Simulation summary

Cu4Zn5 (I4/mmm), (100) surface, 7.9 Å film by AM05 => work function φ 3.6 eV
Ag2CuIn4 (C2/m), (110) facet, 4.1 Å slab by r2SCAN+SOC (remark: doubtful) => average DOS within approximately ±0.2 eV of the Fermi level 0.433 states/eV per atom
MnCoCdSi (P4mm), (110) facet, 5.8 Å slab by LDA => average DOS within approximately ±0.2 eV of the Fermi level 0.898 states/eV per atom, spin polarisation in the vicinity of the Fermi level -23.92 %, highest spin magnetic moment among all atomic sites 2.976 μ_B
TaTiCoRu5 (Pm) by HSE06 => calculated VBM–CBM gap 0.0 eV